Simulation summary

Compound	Symmetry	Case	Functional	Remark	Result
4H-CSi	-	Nb substitutional on Si (site 1 of 2), 1 in 16	HSE06 hybrid DFT	-	substitutional energy 3.63 eV
Cd2S4SeZn3	#44	(100) face, 7.9 Å film	DFT-LDA	-	IP 5.95 eV
intermetallic RuPtNi2Al4	#123	neutral Ni-site vacancy (site 1 of 2), 32-atom cell	r2SCAN meta-GGA	-	N(E) within ~0.4 eV of E_F 0.353 states/eV per atom
intermetallic PdAuIn2	#164	(10-10) face, 7.3 Å film	BLYP	doubtful: it includes the strain energy of another functional's geometry	surface formation energy 0.47 J/m2
cadmium tin selenide CdSn5Se6	#12	(010) face, 12.5 Å film	HSE06 hybrid DFT	-	CBM depth below vacuum 3.68 eV
Cd2MgSe2Te	#156	neutral Te self-interstitial, 24-atom cell, from the pure elements	PBEsol+D3(BJ)	doubtful: it includes the strain energy of another functional's geometry	formation energy 1.38 eV
Hg2MgSe2Te3Zn2	#1	-	PET-MAD-S 1.6+D3(BJ) (machine-learned potential)	-	polycrystalline shear modulus in the Voigt-Reuss-Hill approximation 17.33 GPa; isotropic Young's modulus in the Voigt–Reuss–Hill (VRH) scheme 46.26 GPa; max. Γ phonon freq. (computed cell) 285.6 1/cm; VRH Poisson's ratio 0.335; polycrystalline longitudinal sound velocity 3.347 km/s; polycrystalline shear wave velocity 1.667 km/s
Hg2S3TeZn2	#156	(11-20) face, 8.1 Å film	r2SCAN meta-GGA	-	computed E_g^dir 1.386 eV
zirconium titanium chromium nitride Zr4TiCrN6	#156	C substitutional on N (site 3 of 6), 1 in 24	HSE06 hybrid DFT	-	total spin moment per cell 9.757 μB; maximum local spin moment 2.353 μB
Cd3Pb3S5Se	#1	neutral Cd-on-Pb antisite (site 2 of 3), 24-atom cell	DD-r2SCANH	-	computed maximum gap around the Fermi energy 1.562 eV; computed energy separation between the highest filled and lowest empty states 1.562 eV
Zn2Cr3GaSe8	R-3m	neutral Se vacancy (next to 2 Cr, 1 Ga and 1 Zn), 28-atom cell	PBE0	not the ground state; doubtful: the moment doesn't fit the electron count, so bands are partly filled on this k-mesh	computed maximum gap around the Fermi energy 0.215 eV; computed energy separation between the highest filled and lowest empty states 0.000 eV; total spin moment per cell 19.75 μB; maximum local spin moment 3.574 μB
AsSSc	#129	neutral Sc-site vacancy, 48-atom cell, from the pure elements	r2SCAN+D3(BJ)	doubtful	formation energy 6.97 eV
intermetallic Mg2TiAu3	#123	-	mBEEF	-	computed energy gap 0.00 eV
Cd5S2Se2Te	#8	-	HSE06 hybrid DFT	-	computed energy gap 1.22 eV
potassium zinc fluoride K3ZnF6	#87	-	r2SCAN+D3(BJ)-ATM+SOC	-	N(E) within ~0.4 eV of E_F 0.560 states/eV per atom
Cu5Si	P-62m	(10-10) surface, 11.4 Å film	HSE06 hybrid DFT	-	work function Φ 4.33 eV